Lu4Zr3O12 (P-1)
functional: DFT-r2SCAN
bulk modulus: 181 GPa

Hf2CuSi2 (C2/m)
functional: DFT-r2SCAN
bulk modulus: 163 GPa

Ta3Ga (P4_2/n)
functional: DFT-r2SCAN
bulk modulus: 198 GPa

LiLa3Te4 (I4/mmm)
functional: r2SCAN+rVV10
bulk modulus: 51 GPa

La6ZnSi2 (Immm)
functional: DFT-r2SCAN
bulk modulus: 37 GPa

TaSe3 (P21/m)
functional: r2SCAN+rVV10
bulk modulus: 49 GPa

K3SeI (Pnma)
functional: r2SCAN+rVV10
bulk modulus: 13 GPa

Ca5CdO6 (C2/m)
functional: DFT-r2SCAN
bulk modulus: 121 GPa

Mg15PtHf8O32 (P1)
functional: DFT-r2SCAN
bulk modulus: 139 GPa

Dy3SnSe2 (P-3m1)
functional: r2SCAN+rVV10
bulk modulus: 72 GPa

AcMg6Au4 (P-6m2)
functional: DFT-r2SCAN
bulk modulus: 65 GPa

D8m W5Si3
functional: DFT-r2SCAN
bulk modulus: 272 GPa

KLiSe (P4/nmm)
functional: DFT-r2SCAN
bulk modulus: 26 GPa

Cu20O8(AsO4)7(SO4) (P1)
functional: r2SCAN+U
bulk modulus: 88 GPa

CsMnAs (P4/nmm)
functional: r2SCAN+rVV10
bulk modulus: 25 GPa

PrScSi (I4/mmm)
functional: r2SCAN+rVV10
bulk modulus: 72 GPa